DFT results

Mo₃TiS₆Te₂ (P3m1, No. 156)
functional: HSE06+D3(BJ)
energy of formation: -0.94 eV per atom

HfCo₂Si₂ (I4/mmm, No. 139), -1% isotropic strain within the (110) plane
functional: PET-OMat-S (machine-learned potential)
remark: without LO-TO splitting
top optical phonon: 528 cm⁻¹

2H-WSe₂
functional: GW (G₀W₀@HSE06)
calculated band gap: 1.49 eV
measured: band gap 1.2 eV (2H, bulk, indirect)

Ga₂ZnPdSr (I4̄m2, No. 119)
functional: HSE06
volume: 20.7 Å³ per atom

Co₄N (Pm3̄m, No. 221), +3% isotropic strain within the (111) plane
functional: r²SCAN
remark: without LO-TO splitting
top optical phonon: 626 cm⁻¹

SrLa2Se3 (P-3m1)
functional: GGA-PBEsol
remark: doubtful
resistivity times mean free path, ρλ (in the basal plane): 20.26 10⁻¹⁶ Ω m²

Hf2Co (I4/mcm)
functional: r2SCAN-L
energy of formation: -0.27 eV per atom

AuFrS (Cmcm, No. 63)
functional: LDA
volume: 35.5 Å³ per atom